Task: estimate the r²SCAN ΔSCF on r²SCAN+rVV10 geometries result for a surface Ni atom (bonded to 6 Al and 4 Ni, and to Ge of the adsorbate; 0.1 Å below the adsorbate-free surface's top heavy atom) beside reacted GeCl4 (split into Cl3Ge (on Al and Ni) and Cl (on Al and Ni)) on clean NiAl(110) surface (coverage = 1.08/nm2) (remark: its lab check passed, but had no case like this; other products may be lower).
Answer: Ni 2p3/2 BE (vs. EF, one-point calibration to experiment) 853.35 eV, Ni 2p3/2 BE shift from the substrate signal 0.48 eV, initial-state term of ΔEB(Ni 2p3/2) relative to the substrate line 0.48 eV and final-state contribution to the Ni 2p3/2 core-level shift relative to the substrate peak 0.00 eV

Task: estimate the RPBE ΔSCF on r²SCAN+rVV10 geometries result for a surface Ni atom (bonded to 4 Si, and to S of the adsorbate; 0.1 Å above the adsorbate-free surface's top heavy atom) beside reacted SOCl2 (split into OS (on Ni and Si) and 2 × Cl (on Si)) on clean NiSi(010) (Pnma setting, b the shortest axis) (coverage = 0.89/nm2) (remark: its lab check passed, but had no case like this; the thin slab distorts; the surface is metastable, as it has a lower form; its calibration, in a metal, may not carry over; other products may be lower).
Answer: Ni 2p3/2 BE (vs. EF, one-point calibration to experiment) 852.96 eV